DFT results

We ran transition-state theory on optB88-vdW//r2SCAN+rVV10 (no better than guessing on published processes) on the initial uptake of tetrakis(dimethylamido)hafnium after the inhibitor pyrrole (100 Pa; a full layer wherever it stays) on clean tungsten (110) versus OH-terminated amorphous HfO2 (6.7 OH/nm²) (partial pressure of the precursor: 10 Pa) (remark: r2SCAN+rVV10 missed its lab check on sticking probabilities; first steps on ideal surfaces, not a film's selectivity; one patch of a glass that a learned potential made; this approach missed its lab check on selectivity; uptake on HfO2 is rough; uptake on W(110) is rough) and found that its log10 uptake rate on W(110) minus log10 uptake rate on HfO2 at 150 °C is -13.2.